Calculated properties

| Formula | Symmetry | Case | Theory | Remark | Result |
|---|---|---|---|---|---|
| amorphous MoO₃ with 4.1 OH/nm² (model of the native oxide on Mo) | - | reaction [C6H5N]H* + Hf(NMe2)4 → [C6H5N]Hf(NMe2)3* + HNMe2 (Hf(NMe2)4 = tetrakis(dimethylamido)hafnium) at a full inhibitor layer of aniline (bound by aniline + OH* → C6H6N* + H2O; 2.7 per nm²), less one molecule per cell,, 1.46 nm² periodic slab, gas held at 10 Pa | transition-state theory on HSE06-D3(BJ)//r2SCAN+rVV10 | not checked against measurements; a higher saddle may lie on the way; a structure isn't fully relaxed; from a constrained structure, not a true saddle; its electronic state is in doubt; one patch of a glass that a learned potential made; with estimated vibrations | base-10 logarithm of the per-site net rate in s⁻¹ at 150 °C, assuming no competing reactions -0.4; base-10 logarithm of the per-site net rate in s⁻¹ at 250 °C, assuming no competing reactions 2.1; base-10 logarithm of the per-site net rate in s⁻¹ at 350 °C, assuming no competing reactions 2.1 |
| low-density a-InGaZnO₄ model with ρ = 4.75 g·cm⁻³ | - | Ga atom (bonded to 4 O; 3.33 Å from the defect) at an O vacancy holding two H (charge +2; as one H on metal and a hydroxyl; the missing O was bonded to 1 In, 1 Ga and 1 Zn; nearest metals Ga at 1.8 Å, In at 2.1 Å, Zn at 2.6 Å, Ga at 3.1 Å and Zn at 3.8 Å) | r²SCAN | such values missed their lab check; a learned potential made the glass | gallium-71 quadrupolar coupling C_Q -9.7 MHz; quadrupole asymmetry parameter η 0.87 |
| deprotonation of [Cu(C₂HO₄)(H₂O)₂] in water to give [Cu(C₂O₄)(H₂O)]⁻, H₂O and H⁺ | - | ligand, in any protonation state: oxalate | r2SCAN-D4/SMD//B3LYP-D4 with 12 explicit outer waters | the same calculation in ωB97M-V/SMD missed its lab check; the method's mean absolute error on like measurements is 2.6 log units | pKa value at 25 °C 1.4 |
| Pt | Fm-3m | Pt migration by the vacancy mechanism, path: a nearest-neighbour hop | PBEsol | this method missed its lab check | ΔV_m (> 0 if the migration barrier rises under compression) 2.5 Å³; strain derivative of the migration barrier for biaxial strain in the (111) plane (tensile positive), minimum over orientations -53 meV/%; rate of change of the diffusion barrier with equibiaxial tensile strain in the (111) plane, highest value over orientations -19 meV/%; lower limit over orientations of the slope of hopping barrier versus tensile strain, uniaxial loading along [100] -104 meV/%; maximum strain derivative of the migration barrier over orientations, uniaxial stress along [100] (tensile strain positive) 40 meV/% |